compound & space group & functional & Voigt–Reuss–Hill shear modulus [GPa] & VRH-averaged elastic modulus E [GPa] & highest Gamma-point phonon wavenumber of the calculated cell [cm-1] & mixing enthalpy with respect to C2/m Pt$_{2}$Ni$_{3}$ and C2/m Pt$_{2}$Pd$_{3}$ [meV atom⁻¹] & polycrystalline Poisson's ratio ν (Hill average) & v$_{L}$ (polycrystal) [km s⁻¹] \\
\hline
Pt2NiPd2 & Cm & EAM (force field) & 66.16 & 182.5 & 212.7 & 26.21 & 0.380 & 4.659 \\